DFT results

We ran transition-state theory on RPBE//r²SCAN+rVV10 on the etch step (*O)2Si(OH)2 + HCl(g) → (*O)2SiCl(OH) + H2O(g) (HCl replacing OH) on amorphous SiO2 (4.1 OH/nm²) (at a site where one Si atom starts bonded to O at 1.60, O at 1.63, O at 1.64, O at 1.64 Å, 1.45 nm² cell) (remark: r2SCAN+rVV10 missed its lab check on barriers; one patch of a glass that a learned potential made; one site of one small amorphous model; the surface is metastable, as it has a lower form) and found that its log10 of the pseudo-first-order rate constant in s⁻¹ per free site, from the gas at 1 Torr and 25 °C is -19.2, its log10 of the pseudo-first-order rate constant in s⁻¹ per free site, from the gas at 1 Torr and 250 °C is -9.9 and its log10 of the pseudo-first-order rate constant in s⁻¹ per free site, from the gas at 1 Torr and 600 °C is -4.9.